First-principles data

rutile tin(IV) oxide, (100) in-plane biaxial strain of -2.25%, no out-of-plane cell relaxation; GLLB-SC; effective mass of electrons: 0.28 m0 [lab value: unstrained SnO2 (P42/mnm): electron mass = 0.3 m_e (density-of-states)]
C10H14O4Pt [P-1, triclinic]; r²SCAN+D3(BJ) (remark: doubtful); effective mass of electrons: 2.68 m0
InGa3Al3As7 [R3m, rhombohedral]; PBEsol; effective mass of electrons: 0.04 m0
C46H26Br6N8O12 [P-1, triclinic], pressure: 2 GPa; SOGGA (remark: doubtful); effective mass of electrons: 4.70 m0
NaHgTe [C2/m]; PBEsol; effective mass of electrons: 0.26 m0
C10H24Cu2N4O8 [P-1], at 2 GPa; rVV10 (remark: not the ground state; doubtful: two programs disagree under rVV10); effective mass of electrons: 3.01 m0
beta-tridymite silicon(IV) oxide; PBEsol; effective mass of electrons: 0.58 m0 [lab value: SiO2 (amorphous): electron mass = 0.5 m_e (film, tunnelling effective mass, thermally grown thin oxide, Fowler-Nordheim tunnelling)]
Zn2Al2SiGeO8F2 [C2, monoclinic]; PBEsol; effective mass of electrons: 0.37 m0
C12H8AgN5O3 [C2], at 1.5 GPa; r²SCAN+D3(BJ); effective mass of electrons: 2.06 m0
PbH3Br [Cmc21, orthorhombic]; rVV10; effective mass of electrons: 0.30 m0
InGaS3 [R3m]; r²SCAN+rVV10; effective mass of electrons: 0.26 m0
IrSbSe [P21/c, monoclinic]; TM; effective mass of electrons: 0.69 m0
C2H8N4O3 [P21/c]; rVV10; effective mass of electrons: 1.59 m0
C4H9P7 [P21/m, monoclinic]; r²SCAN+D3(BJ); effective mass of electrons: 1.16 m0
Rb2GeBr2I2 [I4/mmm, tetragonal]; PBEsol; effective mass of electrons: 0.17 m0
Rb2PdSSe [C2/m, monoclinic], C2/m chemical order, 50% hetero-pairs; r2SCAN (remark: doubtful); effective mass of electrons: 0.73 m0
CdNiC2O6 [R-3, rhombohedral]; r2SCAN (remark: doubtful); effective mass of electrons: 6.62 m0
C14H8S2 [P21/c, monoclinic]; optB88-vdW; effective mass of electrons: 2.06 m0
C2H6Hg [P21/c, monoclinic], pressure: 0.5 GPa; HSE06+D3 (remark: doubtful); effective mass of electrons: 1.03 m0
C7H4Br2S [P21/m, monoclinic]; HSE06+D3(BJ); effective mass of electrons: 1.78 m0
C10H12As2O4 [P-1, triclinic]; r²SCAN+D3(BJ); effective mass of electrons: 1.72 m0
HfTi2Ni4Sb4 [Ama2, orthorhombic]; r2SCAN; effective mass of electrons: 1.30 m0
GeH3BCl5PPb [P21/m, monoclinic], pressure: 1 GPa; rVV10; effective mass of electrons: 1.05 m0
HfWO5 [C2/m, monoclinic], Cm chemical order, 86% hetero-pairs; LAK (remark: doubtful); effective mass of electrons: 0.54 m0